Calculated properties

1. near-interface dangling-bond defect on a C atom bonded to three Si atoms, in SiO2 on the polar (0001)/(000-1) surfaces of 4H-SiC, 0.8 Å into the 4H-SiC from interface 2, the C face, (000-1), of 4H-SiC against SiO2, total charge 0, reaction: among the atoms of C• + HCl, a step that breaks Cl-H and forms Si-Cl and O-H: hybrid DFT (HSE06) (remark: one path at one site in one model; a more direct path may be much lower; not checked against measurements) energy of the transition state relative to the neutral dangling bond alone and HCl in the gas 1.97 eV